Computed values

Q: What does DFT-PBEsol give for tetragonal Ta2Ga3Ag3 (P-4m2) (remark: doubtful: it includes the strain energy of another functional's geometry)?
A: The TaGa3–TaAg3 mixing energy (I4/mmm endmembers as reference) is 137.7 meV atom⁻¹.